compound & case & theory & remark & stable charge state for E_F from E_V to E_C in Si0.75Ge0.25 [e] \\
\hline
Si dangling bond (backed by two Si and one Ge) with P in place of the Si near the interface of HfO2/SiO2 on Si0.75Ge0.25(001) strained to Si & 0.5 Å into Si0.75Ge0.25 from interface 1 (top (001) face of Si0.75Ge0.25, in contact with SiO2) & HSE06 & one site in one model; shallow levels aren't counted & 0.00 \\
Si dangling bond (backed by two O and one Si) with added H near the interface of SiO2 on Si0.75Ge0.25(110) strained to Si & distance from interface 1 into the amorphous SiO2: 1.4 Å & r²SCAN & one site in one model; shallow levels aren't counted; a lower structure may be missing & 0.00 \\